First-principles data

HfSrP₂O₈ (#12), point defect Ge_P, 1 of 6 replaced by r2SCAN+D3(BJ) => net spin magnetization integrated over the cell 1 μB, largest local magnetic moment (spin contribution) 0.740 μB